Computed values

Formula & Case & Method & Remark & Overall ΔE per removed atom [eV] \\
\hline
(110) ZnF$_{2}$ surface & reaction Zn* + 2 F* + 2 PMe3(g) → Zn vacancy + ZnF2(PMe3)2(g) at a top Zn atom (originally bonded to 5 F), A = 1.65 nm² per surface cell & HSE06-D3(BJ)//r²SCAN+rVV10 & not checked against measurements & 1.63 \\
surface-fluorinated monoclinic ZrO$_{2}$($\bar{1}$11) (F coverage: 18.0 atoms/nm²) & reaction Zr* + 4 F* + 3 iPrOH(g) → Zr vacancy + ZrF(OiPr)3(g) + 3 HF(g) at a top Zr atom (originally bonded to 6 F; already out on the surface, 6.4 Å from its lattice site), with surface reconstruction, 1.33 nm² surface cell & HSE06-D3(BJ)//r²SCAN+rVV10 & r2SCAN+rVV10 missed its lab check on which materials etch; the surface has many rebuilt forms, and lower ones may exist; the surface is metastable, as it has a lower form & 3.52 \\
(100) LiF surface & reaction Li* + F* + Htfac(g) → Li vacancy + Li(tfac)(g) + HF(g) (tfac = trifluoroacetylacetonate) at a top Li atom (originally bonded to 5 F), A = 1.18 nm² per surface cell & rev-vdW-DF2//r²SCAN+rVV10 & r2SCAN+rVV10 missed its lab check on which materials etch & 3.01 \\
GaF$_{3}$(01$\bar{1}$2) + 1 GaF$_{3}$ unit & reaction Ga* + 3 F* + 2 SiBr4(g) → GaFBr2(g) + 2 SiFBr3(g) at the added Ga atom (originally bonded to 6 F), A = 2.01 nm² per surface cell & RPBE//r²SCAN+rVV10 & r2SCAN+rVV10 missed its lab check on which materials etch & -1.02 \\